Task: estimate the MS-B86bl result for UPTe in I4/mmm (remark: doubtful: it includes the strain energy of another functional's geometry).
Answer: ΔHf -0.61 eV per atom

Q: What does SevenNet-l3i5+D3(BJ) (machine-learned potential) give for F4LiY in I41/a?
A: The ΔHf is -3.84 eV per atom.

Task: estimate the DFT-PBEsol result for CoGe4Ir3Ti4 in Pm.
Answer: ΔHf -0.74 eV per atom

Q: What does DFT-HSE06 give for Pt4Rh3Ru2 in C2/m (remark: doubtful: it includes the strain energy of another functional's geometry)?
A: The ΔHf is -0.02 eV per atom.

Q: What does vdW-DF-cx give for CoFePt2 in Cm (remark: doubtful: it includes the strain energy of another functional's geometry)?
A: The ΔHf is -0.11 eV per atom.

Q: What does SCAN give for BiO6PbSb in P312?
A: The ΔHf is -1.24 eV per atom.

Task: estimate the DFT (LDA) result for ordered Sn0.5Ge0.25Si0.25 in P21/m (remark: doubtful: it includes the strain energy of another functional's geometry).
Answer: ΔHf 0.08 eV per atom

Task: estimate the DFT-HSE06 result for Hf2N6Ti3Zr in Cm.
Answer: ΔHf -1.78 eV per atom

Q: What does DFT-r2SCAN give for Ir2Mg2Sr in I4/mmm?
A: The ΔHf is -0.29 eV per atom.

Task: estimate the r2SCAN+D3(BJ) result for ZrAuGa in Pnma.
Answer: ΔHf -0.69 eV per atom

Q: What does DFT-PBEsol give for Ag3GeS4 in Pmn21?
A: The ΔHf is -0.18 eV per atom.

Q: What does mBEEF give for NiTi in Pnma (remark: doubtful: it includes the strain energy of another functional's geometry)?
A: The ΔHf is -0.45 eV per atom.
Experimentally, NiTi (CsCl type, Pm-3m) has a formation enthalpy of -15.9 kcal/mol, or -0.345 eV/atom (298 K).

Q: What does TM give for Pd2AsSe in P21/c (remark: doubtful: it includes the strain energy of another functional's geometry)?
A: The ΔHf is -0.30 eV per atom.

Task: estimate the DFT-PBEsol result for Al14CaCdSr4 in I-42m.
Answer: ΔHf -0.18 eV per atom

Task: estimate the DFT-HSE06 result for a sheet of CoMnTe2 in P-4m2 (1 layer thick) (remark: doubtful: it includes the strain energy of another functional's geometry).
Answer: ΔHf -0.24 eV per atom

Task: estimate the WC result for Ti2V3Si4 in P21/c (remark: doubtful: it includes the strain energy of another functional's geometry).
Answer: ΔHf -0.77 eV per atom

Q: What does DFT-HSE06 give for Lu4O3S5 in Cm?
A: The ΔHf is -2.23 eV per atom.

Task: estimate the DFT-PBEsol result for Ca6GaZn in I4/mmm.
Answer: ΔHf -0.18 eV per atom

Q: What does MS-B86bl give for C6Cr23 in Fm-3m (remark: doubtful: it includes the strain energy of another functional's geometry)?
A: The ΔHf is 0.06 eV per atom.
Measurements on it find a formation enthalpy of -87.2 kcal/mol (298 K).

Q: What does MACE-MPA-0 (machine-learned potential) give for BeGe4Mg3P8 in C2?
A: The ΔHf is -0.27 eV per atom.

Q: What does DFT-PBEsol give for FeMnCo2Ni8 in P-31m?
A: The ΔHf is -0.01 eV per atom.

Task: estimate the BEEF-vdW result for Ga2NiSc in Cmcm (remark: doubtful: it includes the strain energy of another functional's geometry).
Answer: ΔHf -0.61 eV per atom

Q: What does r2SCAN+rVV10 give for Co2Fe3Mn in Cmmm (remark: doubtful: it includes the strain energy of another functional's geometry)?
A: The ΔHf is -0.12 eV per atom.

Q: What does mBEEF give for Hf2Ti2Ni4SiGe3 in Cm (remark: doubtful: it includes the strain energy of another functional's geometry)?
A: The ΔHf is -0.79 eV per atom.